compound; symmetry; case; functional; defect formation energy [eV]
GaIrTh; P6̄2m, hexagonal; neutral Ga-site vacancy, Ga-rich; r²SCAN; 2.17
STeZr; P3̄m1, trigonal; neutral S-site vacancy, S-rich; r2SCAN+rVV10; 3.62